Simulation summary

Within LDA, AgInGa₅ (P4/mmm) (+2.4% (110) biaxial strain) is found to have an electronic density of states near the Fermi level (within about 0.2 eV) of 0.367 states/eV per atom.
Sr₂Sc₂O₅ (P4/mmm) (at the lattice parameters of Sr₂Lu₂O₅) was studied in HISS (remark: doubtful), where its harmonic mean of the directional hole effective masses equals 1.185 mₑ.
Within HSE06, YAgCuIn (F4̄3m) is found to have an electronic density of states near the Fermi level (within about 0.2 eV) of 0.247 states/eV per atom and a ⟨vF⟩ of 9.135 10⁵ m/s.
ordered NaInAs₀.₇₅P₀.₂₅ (P1) was studied in HSE06, where its theoretical minimum direct band gap equals 0.992 eV.
Ba2IrS6 (Fm-3m) was studied in MS-PBEl, where its electronic density of states near the Fermi level (within about 0.2 eV) equals 1.192 states/eV per atom.
Zn₃SiSe₂F₆ (P3̄m1) was studied in HSE06+BSE, where its n at 589 nm including e–h interaction equals 2.091.
Within r2SCAN+D4, Cs₂UO₂Cl₄ (C2/m) (+0.75% (001) biaxial strain) is found to have a strain energy per atom of 0.252 meV per atom and an average in-plane stress (tensile positive) of 0.180 GPa.
Nb₂CoNi₂Si₄ (P3m1) was studied in HSE06, where its electronic density of states near the Fermi level (within about 0.2 eV) equals 0.294 states/eV per atom.
Within PBEsol, Ca₆Zn₂N (Fm3̄m) is found to have an E_f of -0.34 eV atom⁻¹.
Within MACE-MPA-0 (machine-learned potential), FeCo₅Al₂ (I4/mmm) is found to have a lowest zone-centre optic mode frequency (negative when imaginary) of 142.0 cm^-1.
ZrCoSi3 (Cmmm) was studied in PBEsol, where its bulk elastic modulus equals 164 GPa.
ordered Ge₀.₂₅Sn₀.₇₅S₁.₇₅Se₀.₂₅ (R3m) was studied in MACE-MPA-0 (machine-learned potential), where its arithmetic mean of the Voigt and Reuss shear moduli equals 27.23 GPa, its E_VRH equals 68.09 GPa, its elastic stiffness coefficient c11 equals 79.68 GPa, its elastic stiffness coefficient c12 equals 23.96 GPa, its elastic stiffness coefficient c13 equals 25.10 GPa and its elastic stiffness coefficient c33 equals 104.2 GPa.